First-principles data

Formula; Symmetry; System; Functional; Remark; Result
Al(CH3)3I* dissociating to Al(CH3)3* + I* on Al/Cu-terminated θ-CuAl2(101); -; -; r2SCAN+rVV10//rev-vdW-DF2; "the same calculation in rev-vdW-DF2 missed its lab check; only an estimate, as no saddle converged"; activation energy from the adsorbed reactant 0.11 eV
amorphous In-Ga-Zn oxide (In:Ga:Zn = 1:3:6); -; "Zn atom (bonded to 3 O; to 4 O without the defect; 2.57 Å from the defect) at an O vacancy (charge 0; the missing O was bonded to 1 Ga and 3 Zn; nearest metals Zn at 1.4 Å, Ga at 1.6 Å, Zn at 2.4 Å, Zn at 2.6 Å and Zn at 3.3 Å)"; LAK on r2SCAN geometries; "such values missed their lab check; a learned potential made the glass; includes a lasting rearrangement of the glass"; nuclear quadrupole coupling constant C_Q of ⁶⁷Zn 37.6 MHz
silicon precursor trisilylamine on pristine Pd(111); -; coverage 0.95 per nm², reacted: split into Si3NH6 (on Pd) and 3 × H (on Pd), 3 Si-H bonds opened; vdW-DF2; the same calculation in r2SCAN+rVV10 missed its lab check; reactive chemisorption energy, gas-phase reference (negative = exothermic) -2.36 eV
cassiterite (SnO2); -; Mo replacing Sn (MoSn), charge 0, spin 1, about C2h symmetry, nucleus: Sn with 6 O at 2.06 to 2.07 Å, 3.72 Å from the atom with the most spin, mean of 2 alike; PBEsol on HSE06 geometries; not a gapped ground state in this method; net spin within the atom's Voronoi cell 0.008 electrons
Zn_3 adsorbed on 4H-SiC(0001) precovered with 1 ML of H (one atop each topmost Si); -; most stable horizontal arrangement; r2SCAN+rVV10; -; "minimum Zn–Zn distance within the cluster 2.67 angstrom; min. distance to a surface hydrogen atom 2.79 angstrom; net atomic charge summed over the cluster, Bader method 0.06 e; sum of the Hirshfeld spin moments of the cluster atoms 0.0 Bohr magnetons; cluster/support interaction energy with the isolated cluster kept at its adsorbed geometry (positive for attraction) 0.44 eV"
α-cristobalite SiO2(101) at a hydroxyl coverage of 4.9 nm⁻² (one OH per silanol Si); -; "reaction Ta-O-H* + InMe3 → Ta-O-InMe2* + CH4 (next cycle's ligand exchange; following O-H* + TaCl5 → O-TaCl4* + HCl and then O-TaCl4* + H2O → O-TaCl3(OH)* + HCl and then O-TaCl3(OH)* + H2O → O-TaCl2(OH)2* + HCl and then O-TaCl2(OH)2* + H2O → O-TaCl(OH)3* + HCl and then O-TaCl(OH)3* + H2O → O-Ta(OH)4* + HCl; the grafted Ta is bonded to one O and one OH of the surface), slab area 1.63 nm² per cell"; rev-vdW-DF2//r2SCAN+rVV10; not checked against measurements; "E(pre-reaction complex) − E(surface) − E(gas-phase reactant) -0.88 eV; final-state energy with the by-product desorbed, referenced to the isolated reactants -1.97 eV; net energy change for adsorption plus surface reaction, starting from separated reactants and excluding product desorption -2.06 eV; energy of desorption of the volatile reaction product 0.09 eV"
a-HfO2/a-SiO2 stack; -; "O atom (bonded to 2 Si at 1.69 to 1.71 Å and 1 Hf at 2.40 Å; 3.3 Å from the defect's centre; 1.5 Å into the amorphous SiO2 from the interface) at interstitial O (charge -2; 1.4 Å into the amorphous SiO2 from the interface) in a stack"; PBEsol ΔSCF on HSE06 geometries; "atoms' shifts narrowly missed their lab check; one small model of the interface; includes a wider rearrangement of the stack; includes this model's interface dipole"; "EB − ⟨EB⟩ for O 1s (average taken inside the amorphous HfO2 without the defect) 1.70 eV; initial-state part of ΔEB(O 1s) w.r.t. the mean EB of interior sites in amorphous HfO2 with the defect absent 0.66 eV; final-state term in ΔEB(O 1s), taking the interior mean of the defect-free amorphous HfO2 as zero 1.04 eV"
SiCl3N(CH3)2(ads) on HfSi(210) (Si-term., b < c < a); -; -; r2SCAN+rVV10//rev-vdW-DF2; the same calculation in rev-vdW-DF2 missed its lab check; "binding energy to the surface (negative if bound) -0.99 eV; formation energy referenced to gas-phase CH4, NH3, SiH4, HCl and H2 -2.00 eV"
gaseous Mo(OH)3Cl; -; -; PBE0-D3(BJ)//ωB97X-D3(BJ); the singlet is spin-contaminated, so the true gap may be twice this; relative energy of the singlet (triplet taken as zero) 38.2 kJ/mol
2H-AlN; -; Zr-S pair (ZrAl–SN), charge 0, spin 1, about C3v symmetry, nucleus: N with 3 Al at 1.83 to 1.87 Å and 1 Zr at 2.12 Å, 2.12 Å from the atom with the most spin, mean of 3 alike; r2SCAN on HSE06 geometries; in a test radical the isotropic part was over 25% off the all-electron value; "isotropic ¹⁴N hfcc 0.15 MHz; nitrogen-14 anisotropic hyperfine parameter (A∥ − a)/2 1.19 MHz"
α-Al2O3; -; Ru interstitial (Ru_i), charge +1, spin 1/2, about Ci symmetry, nucleus: Al with 6 O at 1.84 to 2.05 Å, 2.84 Å from the atom with the most spin, mean of 2 alike; PBEsol on HSE06 geometries; the isotropic part lacks core polarization; "isotropic component of the aluminum-27 hyperfine interaction -2.94 MHz; ²⁷Al dipolar hyperfine coupling b (A∥ = a_iso + 2b) 0.72 MHz"
monoclinic HfO2; P21/c; La on Hf's site next to interstitial Cu, charge +1, spin 1/2, about C1 symmetry, nucleus: O with 1 Cu at 1.91 Å, 2 Hf at 2.06 to 2.17 Å and 1 La at 2.34 Å, 1.91 Å from the atom with the most spin; DD-PBE0 on HSE06 geometries; -; "¹⁷O isotropic hyperfine coupling constant -38.7 MHz; uniaxial hyperfine constant b of the oxygen-17 nucleus (A∥ = a + 2b) -16.1 MHz; oxygen-17 quadrupole coupling constant (QCC) -4.15 MHz; net spin within the atom's Voronoi cell 0.089 electrons"
gaseous Ga(NH3); -; name: amminegallium; G0W0@ωB97X-D3(BJ)//ωB97X-D3(BJ); not checked against measurements; "binding energy of occupied level 1, counted from the highest, with levels of like energy grouped 4.9 eV; binding energy of occupied level 2, counted from the highest, with levels of like energy grouped 9.3 eV; binding energy of occupied level 3, counted from the highest, with levels of like energy grouped 10.0 eV; binding energy of occupied level 4, counted from the highest, with levels of like energy grouped 13.1 eV; binding energy of occupied level 5, counted from the highest, with levels of like energy grouped 13.4 eV; binding energy of occupied level 6, counted from the highest, with levels of like energy grouped 17.7 eV"
diamond cubic Si; Fd-3m; Zn on Si's site next to interstitial Co, net spin 0 μB at charge +1 and 1 μB at charge 0; DD-r2SCAN; "may be a broken-symmetry spin state; the spin is unsure; from an extrapolated curve; such values missed their lab check"; "Franck–Condon relaxation energy in charge state +1 after a vertical transition from charge state 0 0.08 eV; dimensionless Huang–Rhys coupling constant S for the defect relaxing in charge state +1 from its charge 0 geometry 4.2"
aqueous-phase hydrolysis of the B–N linkage in the cluster B(OH)2-NHBH2 modelling boron nitride; -; in neat water with 3 additional explicit waters, associative route; LC-ωPBE-D3(BJ)/SMD//B3LYP-D4; "this method missed its lab check; in ωB97M-V/SMD it lies below a neighboring minimum, so is no barrier from that side"; relative Gibbs energy of TS3 (B-N scission, 25 °C, separated reactants = 0) 62.2 kJ/mol
amorphous gallium zinc oxide with an atomic Ga:Zn ratio of 1:2; -; "O atom (bonded to 2 Ga and 1 Zn; 3.69 Å from the defect) at interstitial H (charge -1; as a hydroxyl; nearest metals Ga at 2.3 Å, Ga at 2.5 Å, Ga at 2.5 Å, Zn at 3.0 Å and Zn at 3.5 Å)"; DFT (r2SCAN); "not checked against measurements; a learned potential made the glass; metals trap two of the electrons, and in HSE06 such forms are almost never as stable as charge +1; without the cell's charged background, about 0.2 eV higher per unit of positive charge; with the core hole its sign may differ"; "initial-state contribution to the O 1s binding energy shift from the average over O atoms in the defect-free film 0.05 eV; initial-state O 1s core-level binding energy shift relative to the same atom in the defect-free structure 0.05 eV"